- As1 Bi1 Ga1 In1 (Pmm2): DFT (PBEsol) (remark: doubtful) density of electronic states g(E) within roughly 0.2 eV on either side of the Fermi level 0.110 states/eV per atom
- Pt2CuAl (P4/mmm): DFT-LDA density of electronic states g(E) within roughly 0.2 eV on either side of the Fermi level 0.182 states/eV per atom, Fermi-surface average of v_F 6.092 10⁵ m/s
- SrSi2 (P4132): optB88-vdW lowest zone-centre optic mode frequency (negative when imaginary) 54.42 cm⁻¹
- Al2 In1 N3 (Cc), +1.5% (010) biaxial strain: PET-MAD-S 1.6 (machine-learned potential) strain energy 5.731 meV/atom, ⟨σ_∥⟩ (tension positive) 5.105 GPa